DFT results

DFT-HSE06 predicts that a hydrogen interstitial adjacent to tantalum at the hafnium position in ferroelectric orthorhombic HfO2 (charge -1, spin 1/2, about C1 symmetry, nucleus: O with 3 Hf at 2.08 to 2.45 Å, 1 H at 2.09 Å and 1 Ta at 2.20 Å, 2.2 Å from the atom with the most spin) (remark: the electron may be partly the host's own) has an isotropic ¹⁷O hyperfine coupling a of 0.36 MHz, an axial ¹⁷O hyperfine coupling b (A∥ = a + 2b) of -4.30 MHz, a quadrupole coupling eQVzz/h of ¹⁷O of -1.58 MHz, a field-gradient asymmetry η of 0.75, a net spin on the atom (in its Voronoi cell) of 0.039 electrons and a net p spin on the atom (in its PAW sphere) of 0.008 electrons.

DFT-HSE06 predicts that a hydrogen interstitial adjacent to nitrogen at the oxygen position in theta-Al2O3 (charge -1, spin 1/2, on the O site with 3 Al at a mean 1.83 Å, about Cs symmetry, nucleus: O with 4 Al at 1.84 to 2.00 Å, 2.38 Å from the atom with the most spin, mean of 2 alike) (remark: this charge is never the stable one) has an isotropic ¹⁷O hyperfine coupling a of -56.2 MHz, an axial ¹⁷O hyperfine coupling b (A∥ = a + 2b) of -3.99 MHz, a quadrupole coupling eQVzz/h of ¹⁷O of -0.73 MHz, a field-gradient asymmetry η of 0.83, a net spin on the atom (in its Voronoi cell) of 0.033 electrons and a net s spin on the atom (in its PAW sphere) of 0.006 electrons.

r2SCAN on HSE06 geometries gives Mn on Zr's site in monoclinic ZrO2 (P21/c) (charge 0, spin 3/2, about C1 symmetry, nucleus: O with 1 Mn at 1.85 Å and 2 Zr at 2.10 Å, 1.85 Å from the atom with the most spin) (remark: in a test radical the isotropic part was over 25% off the all-electron value) an isotropic ¹⁷O hyperfine coupling a of -0.61 MHz and an axial ¹⁷O hyperfine coupling b (A∥ = a + 2b) of 4.53 MHz.